| Compound | Space group | Case | Method | Remark | Result |
|---|---|---|---|---|---|
| osbornite (titanium nitride) | - | - | GGA-PBE | - | density of states within about 0.2 eV of the Fermi level 0.408 states/eV per atom; mean Fermi velocity 7.234 10⁵ m/s |
| CoNiB2 | Amm2 | (110) surface, 6.2 Å film | GGA-PBEsol | - | density of states within about 0.2 eV of the Fermi level 0.480 states/eV per atom |
| C40 tantalum disilicide(0001) surface | P6<sub>4</sub>22, hexagonal | film 4.4 angstroms in thickness | GGA-PBEsol | - | density of states within about 0.2 eV of the Fermi level 0.617 states/eV per atom |
| PdNiGe2 | P21/m | (010) surface, 7.0 Å film | GGA-PBEsol | doubtful | density of states within about 0.2 eV of the Fermi level 0.419 states/eV per atom |
| TiGeSi | C2/c | - | vdW-DF2 | - | density of states within about 0.2 eV of the Fermi level 0.366 states/eV per atom |
| Co | Fm-3m | (110) surface, 5.0 Å film | GGA-PBE | - | density of states within about 0.2 eV of the Fermi level 1.228 states/eV per atom; spin polarisation near the Fermi level -72.01 %; largest spin moment on one atom 1.817 μB |
| orthorhombic TiSi (titanium monosilicide) | Cmmm, orthorhombic | (100) surface plane, film 9.1 angstroms in thickness | vdW-DF-cx | - | density of states within about 0.2 eV of the Fermi level 0.802 states/eV per atom |
| tetragonal SrCu<sub>2</sub>Sb<sub>2</sub>(100) surface | P4/nmm, tetragonal | film 6.8 angstroms in thickness | r2SCAN meta-GGA | doubtful | density of states within about 0.2 eV of the Fermi level 0.401 states/eV per atom |
| tetragonal Li<sub>2</sub>GaPTe(110) surface | P4/mmm, tetragonal | film 5.0 angstroms in thickness | DFT-LDA | doubtful | density of states within about 0.2 eV of the Fermi level 0.544 states/eV per atom |
| hexagonal ordered Hf<sub>0.5</sub>Zr<sub>0.5</sub> | P-6m2, hexagonal | - | r2SCAN+rVV10 | - | density of states within about 0.2 eV of the Fermi level 0.761 states/eV per atom; mean Fermi velocity 3.681 10⁵ m/s |
| zincblende gallium bismuthide(110) surface | - | film 6.8 angstroms in thickness | PBE+D3(BJ) | - | density of states within about 0.2 eV of the Fermi level 0.130 states/eV per atom |
| tetragonal WGeSi | I4mm, tetragonal | - | rSCAN | - | density of states within about 0.2 eV of the Fermi level 0.111 states/eV per atom |
| orthorhombic VCoAg | Imm2, orthorhombic | - | GGA-PBE | doubtful | density of states within about 0.2 eV of the Fermi level 1.021 states/eV per atom; mean Fermi velocity 1.787 10⁵ m/s; shear modulus (Hill average) 37.41 GPa; Young's modulus (Hill average) 103.6 GPa; Poisson's ratio (Hill average) 0.384; longitudinal speed of sound in a polycrystal 4.798 km/s |
| trigonal Nb<sub>2</sub>CN(10-10) surface | P-3m1, trigonal | film 7.8 angstroms in thickness | LDA (VWN) | - | density of states within about 0.2 eV of the Fermi level 0.486 states/eV per atom |
| monoclinic Zr<sub>5</sub>CN<sub>4</sub>(100) surface | C2/m, monoclinic | film 14.0 angstroms in thickness | WC | - | density of states within about 0.2 eV of the Fermi level 0.315 states/eV per atom |
| trigonal Au<sub>3</sub>AgIn(11-20) surface | P3m1, trigonal | film 4.6 angstroms in thickness | GGA-PBE | doubtful | density of states within about 0.2 eV of the Fermi level 0.280 states/eV per atom |